DFT results

In4AsSb3 in I-42m; AM05; formation energy -0.14 eV per atom
intermetallic Zr2VW3 in P4/mmm, No. 123; GGA-PBEsol; formation energy 0.18 eV per atom